Computed values

Q: What does r²SCAN give for TmCoSn (space group No. 62)?
A: The occupation n_5p per Sn atom is 3.2 and the occupied Sn 5p band center relative to the Fermi level is -2.84 eV.

Task: estimate the r2SCAN+rVV10 result for K2RuBr6 (space group No. 12).
Answer: occupation n_3p per K atom 6.0, normalized first moment of the occupied K 3p projected density of states about the VBM -12.85 eV, occupation n_4d per Ru atom 6.5, normalized first moment of the occupied Ru 4d projected density of states about the VBM -3.15 eV, occupation n_4p per Br atom 5.4 and normalized first moment of the occupied Br 4p projected density of states about the VBM -2.29 eV

Q: What does r²SCAN give for Ca6N3Br2Cl (space group P-3m1)?
A: The occupation n_2p per N atom is 4.9, the normalized first moment of the occupied N 2p projected density of states about the VBM is -0.38 eV, the occupation n_4p per Br atom is 5.7, the normalized first moment of the occupied Br 4p projected density of states about the VBM is -3.91 eV, the occupation n_3p per Cl atom is 5.8 and the normalized first moment of the occupied Cl 3p projected density of states about the VBM is -4.70 eV.

Q: What does r²SCAN give for Li4Pt2AlGe (space group No. 115)?
A: The occupation n_4p per Ge atom is 3.3 and the occupied Ge 4p band center relative to the Fermi level is -3.42 eV.